near-interfacial H_i defect in the a-HfO2/single-layer WSe2 heterostructure, 0.4 Å into the monolayer WSe2 from interface 2, bonded to 1 O at charge +1, bonded to 1 Hf at charge -1 by HSE06+D3(BJ) (remark: one site in one model) → net spin polarization N↑ − N↓ in charge state -1 0.00 μB, shortest bond distance from the H atom, to a neighbouring Hf, charge state -1 1.859 angstrom, IAO partial charge on H (charge state -1) -0.31 e
hydroxylated α-cristobalite SiO2(101) (single silanols, 4.9 OH/nm²), reaction O-Sn(NMe2)3* + N2H4 → O-Sn(NMe2)2(NHNH2)* + HNMe2 (co-reactant's ligand exchange; following O-H* + Sn(NMe2)4 → O-Sn(NMe2)3* + HNMe2; the grafted Sn is bonded to one O of the surface), 1.63 nm² cell by HSE06-D3(BJ)//r²SCAN+rVV10 (remark: r2SCAN+rVV10 missed its lab check on barriers; a barrierless path may exist) → reaction barrier with respect to the adsorbed initial state 0.10 eV, energy of the transition state with respect to the infinitely separated reactants -0.69 eV, reverse activation energy relative to the adsorbed products 0.02 eV, overall E_a (max. rise from any state to a later state, incl. desorption) 0.68 eV